First-principles data

LDA run on polar orthorhombic (Pca21) HfO2 with Se on 3.12% of the anion sites, stress-free, Hf32O62Se2 cell, single domain, axis 1 the long one and 3 along the polarization as counted from fluorite (remark: not checked against measurements) finished: piezoelectric constant e33 = -1.79 C/m2, piezoelectric constant e31 = -0.91 C/m2, piezoelectric constant e32 = -1.85 C/m2, piezoelectric constant e15 = -0.15 C/m2, piezoelectric constant e24 = 0.64 C/m2
DD-PBE0 on HSE06 geometries run on HfZrO4 [Pc], pair made of titanium replacing hafnium and strontium replacing hafnium (Ti_Hf–Sr_Hf), polar orthorhombic phase, Hf and Zr in alternate (001) planes, charge -1, spin 1/2, about C1 symmetry, nucleus: Ti with 6 O at 1.77 to 2.22 Å, part of the defect, 3.87 Å from the atom with the most spin (remark: not checked against measurements; this charge is never the stable one) finished: nuclear quadrupole coupling constant CQ of ⁴⁷Ti = -35.7 MHz
r2SCAN on HSE06 geometries run on AlN, pair made of a nitrogen interstitial and germanium replacing aluminum (N_i–Ge_Al), charge +1, spin 1/2, about Cs symmetry, nucleus: N with 1 Ge at 1.84 Å and 3 Al at 1.89 to 1.94 Å, 2.82 Å from the atom with the most spin, mean of 2 alike (remark: in a test radical the isotropic part was over 25% off the all-electron value) finished: isotropic part of the nitrogen-14 hyperfine tensor = 3.13 MHz, dipolar hyperfine coupling T of ¹⁴N (A∥ = A_iso + 2T) = 0.98 MHz
r2SCAN run on monoclinic HfO2 [P21/c], Ba on Hf's site next to Ti on Hf's site, in its lowest form at each charge (remark: the supercell may bias an open shell's anisotropy; not checked against measurements) finished: lowest principal value of the elastic dipole tensor for q = -3, EF = E_VBM (positive = expansive) = 17.4 eV, elastic dipole P_mid (intermediate eigenvalue, positive for outward expansion of the crystal), charge -3, EF = VBM = 21.9 eV, largest principal value of the elastic dipole tensor in charge state -3 with the Fermi level at the VBM (positive for lattice expansion) = 44.2 eV
PBEsol on rescaled r2SCAN geometries run on Ru [P6_3/mmc], Al_Ru–Ti_Ru defect pair, cell with 96 lattice sites, actual separation 2.77 Å, nominal site separation 2.65 Å, 4 mutual host neighbours (remark: the same calculation in r2SCAN missed its lab check on indium's pairs in Cu and Ag; may not be converged with the k-mesh) finished: Eb (positive if bound) = -0.019 eV
PW6B95-D3(BJ)//ωB97X-D3(BJ) run on reaction of SiHCl3 with CH3SH to form SiCl3SCH3 and H2 in the gas phase (remark: the same calculation in ωB97M-V missed its lab check on activation energies) finished: ΔH‡(298 K) relative to separated reactants on the singlet surface = 171.8 kJ/mol
r2SCAN run on CdTe, pair made of the cadmium vacancy and the cadmium vacancy (V_Cd–V_Cd), ground-state structure at each charge state q (remark: the pair may not be bound; not checked against measurements) finished: transition level ε(2−/3−) measured from the VBM = 0.95 eV, d(ET − EV)/dp, -2/-3 level = -79 meV/GPa, pressure coefficient of the depth of the (-2/-3) charge transition level below the conduction band edge = 159 meV/GPa
rev-vdW-DF2 run on bare tetragonal SrTiO3(001), TiO2-ended, ordered monolayer of the alcohol C4H10O (R-OH → RO* + H*, R = butyl, H* on a surface anion), 3.3 molecules per nm², 1 per cell (remark: this kind of calculation missed its lab check; such tilts were far too large) finished: cant angle of the chains from the surface normal = 82 deg